Calculated properties

Calculations on melt-quenched amorphous Si17.9Al10.6B8O63.6 with r2SCAN+rVV10 (remark: a learned potential made the glass) yield a mass per unit volume of 2.244 g/cm^3, a modulus of elasticity of 59.3 GPa, a cation coordination number (mean) of 3.83, an avg. bond length of 1.617 Å and an energy of formation ΔEf of -2.90 eV atom⁻¹.
Calculations on melt-quenched amorphous Hf22.7La6.4Y3.9Al2.5O64.5 with r2SCAN+rVV10 (remark: a learned potential made the glass) yield a mass per unit volume of 7.965 g/cm^3, a modulus of elasticity of 121 GPa, a cation coordination number (mean) of 6.36, an avg. bond length of 2.189 Å and an energy of formation ΔEf of -3.73 eV atom⁻¹.
With r2SCAN+rVV10, we obtain for melt-quenched amorphous Bi7.2La6.5W3.8Te16.8O65.6 (remark: a learned potential made the glass) a mass per unit volume of 6.359 g/cm^3, a modulus of elasticity of 45.3 GPa, a cation coordination number (mean) of 5.04, an avg. bond length of 2.193 Å and an energy of formation ΔEf of -1.83 eV atom⁻¹.
With r2SCAN+rVV10, we obtain for melt-quenched amorphous germanium-arsenic-tellurium-selenium (24 at.% Ge, 39 at.% As, 19 at.% Te and 18 at.% Se) (remark: a learned potential made the glass) a mass per unit volume of 4.929 g/cm^3, a modulus of elasticity of 25.6 GPa, an average coordination number of 2.88, an avg. bond length of 2.514 Å and an energy of formation ΔEf of 0.0210 eV atom⁻¹.
With DFT-r2SCAN, we obtain for amorphous cobalt-iron-phosphorus (44 at.% Co, 44 at.% Fe and 12 at.% P) (remark: a learned potential made the glass) a mass per unit volume of 7.819 g/cm^3, an average coordination number of 12.4, an avg. bond length of 2.545 Å and an energy of formation ΔEf of -0.0548 eV atom⁻¹.
With r2SCAN+rVV10, we obtain for melt-quenched amorphous germanium-antimony-tellurium-selenium (22 at.% Ge, 5 at.% Sb, 49 at.% Te and 24 at.% Se) (remark: a learned potential made the glass) a mass per unit volume of 5.105 g/cm^3, a modulus of elasticity of 17.7 GPa, an average coordination number of 2.57, an avg. bond length of 2.610 Å and an energy of formation ΔEf of -0.0261 eV atom⁻¹.
With r2SCAN+rVV10, we obtain for melt-quenched amorphous Sn23.3Ga5.7In4.7Zn2.1O64.2 (remark: a learned potential made the glass) a mass per unit volume of 6.339 g/cm^3, a modulus of elasticity of 120 GPa, a cation coordination number (mean) of 5.62, an avg. bond length of 2.056 Å and an energy of formation ΔEf of -1.78 eV atom⁻¹.
With r2SCAN+rVV10, we obtain for melt-quenched amorphous Si40.2Y2.6O3.4N53.8 (remark: a learned potential made the glass) a mass per unit volume of 3.197 g/cm^3, a modulus of elasticity of 240 GPa, a cation coordination number (mean) of 4.16, an avg. bond length of 1.801 Å and an energy of formation ΔEf of -1.24 eV atom⁻¹.
With r2SCAN+rVV10, we obtain for amorphous Ge37Sb25Te38 (remark: a learned potential made the glass) a mass per unit volume of 5.652 g/cm^3, a modulus of elasticity of 32.1 GPa, an average coordination number of 3.06, an avg. bond length of 2.719 Å and an energy of formation ΔEf of 0.0774 eV atom⁻¹.
Calculations on melt-quenched amorphous (Si0.62Ge0.17Zr0.12Ti0.09)O2 with r2SCAN+rVV10 (remark: a learned potential made the glass) yield a mass per unit volume of 2.790 g/cm^3, a modulus of elasticity of 51.4 GPa, a cation coordination number (mean) of 4.16, an avg. bond length of 1.714 Å and an energy of formation ΔEf of -2.85 eV atom⁻¹.
Calculations on amorphous Zn65In20Sn15 oxide with r2SCAN+rVV10 (remark: a learned potential made the glass) yield a mass per unit volume of 6.111 g/cm^3, a modulus of elasticity of 101 GPa, a cation coordination number (mean) of 4.76, an avg. bond length of 2.041 Å and an energy of formation ΔEf of -1.65 eV atom⁻¹.
With r2SCAN+rVV10, we obtain for melt-quenched amorphous Sn0.52Zn0.27Ge0.21Ox (remark: a learned potential made the glass) a mass per unit volume of 5.839 g/cm^3, a modulus of elasticity of 104 GPa, a cation coordination number (mean) of 5.24, an avg. bond length of 2.006 Å and an energy of formation ΔEf of -1.70 eV atom⁻¹.